Simulation summary

the reaction CCHCHCHCCHCHC* → CHCHCHC* + CCHCHC* on Rh(111) precovered with 6.0 O per nm², 1.01 nm² cell / rev-vdW-DF2 (remark: this method missed its lab check on clean surfaces' barriers; the layer rearranges into a higher form than its reference, and a lower one may exist) / reverse reaction barrier with respect to separately adsorbed products: 0.75 eV / change in apparent activation energy relative to the clean surface, both measured from the gas phase: 1.49 eV
cleavage of BH* to B* + H* on Mo(110) with a preadsorbed F adlayer of areal density 10.7 nm⁻², in-plane cell area 1.12 nm² / rev-vdW-DF2 (remark: this method missed its lab check on clean surfaces' barriers; the layer has a lower arrangement that the search missed; the barrier may be too high, as the path starts above the reactants' lowest state) / reverse reaction barrier with respect to separately adsorbed products: 0.50 eV / change in apparent activation energy relative to the clean surface, both measured from the gas phase: 0.47 eV
dissociation of adsorbed CH3CH2OH into adsorbed CH3CH2O and H on Ru(0001) at an EtCp precoverage of 1.9 nm⁻², in-plane cell area 1.59 nm² / RPBE//rev-vdW-DF2 / reverse reaction barrier with respect to separately adsorbed products: 1.32 eV
reaction Si3H8* → SiH3SiH2* + SiH3* on Si-terminated C54-TiSi2(111) precovered with 10.3 Cl per nm², in-plane cell area 1.36 nm² / RPBE//rev-vdW-DF2 (remark: the surface itself rearranges; the layer rearranges into a higher form than its reference, and a lower one may exist; the layer rearranges into a lower form than its reference; the layer has a lower arrangement that the search missed; the saddle has no imaginary mode on a rigid slab; counts from the reactant's rearranged layer; the top may be too high, as its layer is in a higher form than the reactant's; may include a further rebuilding of the surface) / reverse reaction barrier with respect to separately adsorbed products: 1.84 eV